MgSO3·6H2O (R3) | r²SCAN+rVV10 | electron density-of-states effective mass: 0.90 m_0 | Nc at room temperature: 2.1e+19 cm⁻³ | splitting between the lowest and second-lowest conduction bands: 1.21 eV | hole eff. mass: 18 m_0 | effective hole mass for density of states calculations: 13 m_0 | VB effective density of states at room temperature: 1.2e+21 cm⁻³
Ag2Au3Sn2 (C2/m) | r²SCAN | Ag 4d orbital occupancy per atom: 9.8 | Ag 4d-band center vs. EF (occupied states): -4.75 eV | Au 5d orbital occupancy per atom: 9.7 | Au 5d-band center vs. EF (occupied states): -4.73 eV | Sn 5s orbital occupancy per atom: 1.7 | Sn 5s-band center vs. EF (occupied states): -7.17 eV
NaAl5Ti2O12 (Pbam) | r²SCAN | average QTAIM atomic volume of Na: 9.1 Å^3 | average QTAIM atomic volume of Al: 3.3 Å^3 | average QTAIM atomic volume of Ti: 6.8 Å^3 | average QTAIM atomic volume of O: 13.6 Å^3
CsNa2I3 (Immm) | r²SCAN+rVV10 | average net Bader charge per Cs atom: 0.83 e | average net Bader charge per Na atom: 0.86 e | average net Bader charge per I atom: -0.85 e
TlAgSO4 (P63) | r²SCAN | VB1–VB2 splitting: 0.00 eV
aluminium selenide (I41md) | r²SCAN+rVV10 | electron density-of-states effective mass: 0.35 m_0 | Nc at room temperature: 5.2e+18 cm⁻³ | splitting between the lowest and second-lowest conduction bands: 0.56 eV | hole eff. mass: 1.0 m_0 | effective hole mass for density of states calculations: 2.5 m_0 | VB effective density of states at room temperature: 1e+20 cm⁻³
CdBeTe2 (I-42d) | GW (G0W0@r²SCAN) | calculated VBM–CBM gap: 3.05 eV
Tl2AgHg2Br8 (C2/m) | r²SCAN+rVV10 | interband contribution to ε2 at 3 eV: 0.99 | interband contribution to ε2 at 5 eV: 5.7
La2Pd6SiB (R-3m) | r²SCAN | interband contribution to ε2 at 3 eV: 9.9 | interband contribution to ε2 at 5 eV: 8.4
Sc2WH6 (Fm-3m) | r²SCAN | VB1–VB2 splitting: 0.00 eV
C12H12Cu2N2O10 (P-1) | r²SCAN+rVV10 | distance to the convex hull: 154 meV/atom | crystal binding energy relative to isolated atoms: 4.99 eV per atom | volumetric mass density: 2.35 g/cm^3
Ni3Mn2W(PO4)6 (P1) | r²SCAN+U | magnetization M: 0.39 Bohr magnetons per atom
Ba6AgAu5 (Immm) | r²SCAN | Ba 5p orbital occupancy per atom: 6.0 | Ba 5p-band center vs. EF (occupied states): -14.35 eV | Ag 4d orbital occupancy per atom: 9.9 | Ag 4d-band center vs. EF (occupied states): -5.01 eV | Au 5d orbital occupancy per atom: 9.9 | Au 5d-band center vs. EF (occupied states): -4.55 eV
La3Ni (Pnma) | r²SCAN | magnetization M: 0.00 Bohr magnetons per atom
Zr2MnRu5B2 (P4/mbm) | r²SCAN | spontaneous magnetization: 0.22 T | spin polarisation at the Fermi level: 23 %
C12H7Br3O (P-1) | r²SCAN+rVV10 | electron effective mass along an axis tilted 19 degrees from [1−10]: 1.1 m_0 | conduction-band effective mass at 9° from the normal to the (001) plane: 2.6 m_0 | electron effective mass along an axis tilted 11 degrees from [110]: 36 m_0